Simulation summary

When the (0001) surface of Pt2Cu (P63/mmc) (19.7 Å film) is calculated with SCAN+rVV10 (remark: doubtful: it includes the strain energy of another functional's geometry), the surface energy is 1.4 J/m².

When the (110) surface of InGaAsSb (P2221) (13.0 Å film) is calculated with PBEsol, the surface energy is 0.5 J/m².

When the (001) surface of WCr (Imma) (17.0 Å slab) is calculated with r²SCAN+rVV10, the surface energy is 3.7 J/m².

We ran HSE06 on the (100) surface of V₇Sn (I4/mmm) (10.6 Å slab) (remark: doubtful: it includes the strain energy of another functional's geometry) and found that its surface energy is 2.5 J/m².

We ran PBEsol on the (010) surface of Sc₆PtSe₅ (C2/m) (5.7 Å slab) and found that its surface energy is 1.0 J/m².

We ran HSE06 on the (101̄0) surface of V₃Mo₂Cr₄ (P3̄m1) (3.6 Å slab) (remark: doubtful: it includes the strain energy of another functional's geometry) and found that its surface energy is 3.3 J/m².

We ran MACE-MPA-0 (machine-learned potential) on the (101) surface of TaNb4Mn5 (P4/mmm) (8.9 Å film) and found that its surface energy is 2.6 J/m².

We ran HSEsol on the (100) surface of Ti₄Mo₃ (C2/m) (9.5 Å slab) (remark: doubtful: it includes the strain energy of another functional's geometry) and found that its surface energy is 2.9 J/m².

When the (112̄0) surface of Pd₂Ni₂AgIn₅ (P3m1) (6.6 Å slab) is calculated with MACE-MPA-0 (machine-learned potential), the surface energy is 0.8 J/m².

When the (110) surface of Ti₃TaRu₂ (P4/mmm) (8.6 Å slab) is calculated with PBEsol, the surface energy is 2.6 J/m².

When the (010) surface of Mg2GeSiO6 (P21/c) (7.6 Å film) is calculated with PBEsol+D3(BJ) (remark: doubtful: it includes the strain energy of another functional's geometry), the surface energy is 2.2 J/m².

When the (110) surface of RbAg₃Te₂ (C2/m) (8.7 Å slab) is calculated with rev-vdW-DF2 (remark: doubtful: it includes the strain energy of another functional's geometry), the surface energy is 0.4 J/m².

We ran HSEsol on the (112̄0) surface of BaGa (P6₃/mmc) (11.2 Å slab) (remark: doubtful: it includes the strain energy of another functional's geometry) and found that its surface energy is 0.6 J/m².

We ran MS1 on the (110) surface of SrCa₂Au₃ (P4/mmm) (12.9 Å slab) (remark: doubtful: it includes the strain energy of another functional's geometry) and found that its surface energy is 0.6 J/m².

When the (100) surface of In₅N₂PAs₂ (Imm2) (7.8 Å slab) is calculated with HSE06 (remark: doubtful: it includes the strain energy of another functional's geometry), the surface energy is 0.5 J/m².

When the (100) surface of Mn2Pd3Au6 (C2/m) (8.6 Å film) is calculated with PET-OMat-S (machine-learned potential), the surface energy is 1.2 J/m².

When the (010) surface of VWAsP (Pmn2₁) (11.4 Å slab) is calculated with LDA (remark: doubtful: it includes the strain energy of another functional's geometry), the surface energy is 2.4 J/m².

We ran r²SCAN+D4 on the (101̄0) surface of Cs₂CaCdI₆ (P3̄m1) (21.4 Å slab) and found that its surface energy is 0.1 J/m².

When the (110) surface of Rh₃Cu₇ (C2/m) (3.5 Å slab) is calculated with PBEsol, the surface energy is 2.2 J/m².

We ran PBEsol on the (112̄0) surface of ordered Mg₀.₄Zn₀.₆S₀.₂Se₀.₈ (R3m) (8.0 Å slab) and found that its surface energy is 0.4 J/m².

We ran PBEsol+SOC on the (010) surface of NpPt (Cmcm) (5.1 Å slab) (remark: doubtful: differences from other cells or methods may come from unequal k-meshes, smearings or other settings) and found that its surface energy is 1.3 J/m².

We ran optB88-vdW on the (110) surface of AuAgSb (F-43m) (4.5 Å film) (remark: doubtful: it includes the strain energy of another functional's geometry) and found that its surface energy is 0.7 J/m².

We ran PET-OMat-S (machine-learned potential) on the (110) surface of CoPt₄Ni (P4/mmm) (7.7 Å slab) and found that its surface energy is 2.1 J/m².

We ran PBEsol on the (010) surface of Cu₇Zn₂Ga₂ (Imm2) (10.8 Å slab) and found that its surface energy is 1.4 J/m².

We ran WC on the (100) surface of V₂AuS₄ (Imm2) (6.3 Å slab) (remark: doubtful: it includes the strain energy of another functional's geometry) and found that its surface energy is 1.2 J/m².

When the (110) surface of Sc₅Ir₄In (P4/mmm) (8.8 Å slab) is calculated with optB88-vdW (remark: doubtful: it includes the strain energy of another functional's geometry), the surface energy is 1.9 J/m².

When the (112̄0) surface of MgSc₂O (R3m) (4.8 Å slab) is calculated with r2SCAN, the surface energy is 1.2 J/m².

We ran HSE06 on the (101̄0) surface of Hf₆AuAs₂ (P6̄2m) (6.4 Å slab) (remark: doubtful: it includes the strain energy of another functional's geometry) and found that its surface energy is 1.8 J/m².

We ran LDA on the (001) surface of CaO2 (Immm) (6.8 Å film) (remark: doubtful: it includes the strain energy of another functional's geometry) and found that its surface energy is 0.9 J/m².

We ran r2SCAN on the (112̄0) surface of Ba₃SnN (P6₃/mmc) (15.1 Å slab) and found that its surface energy is 0.5 J/m².

We ran HISS on the (101̄1) surface of Au₄InGa₂ (R3̄m) (7.3 Å slab) (remark: doubtful: it includes the strain energy of another functional's geometry) and found that its surface energy is 0.5 J/m².

We ran PBEsol on the (010) surface of PdNi₃ (C2/m) (6.4 Å slab) and found that its surface energy is 2.3 J/m².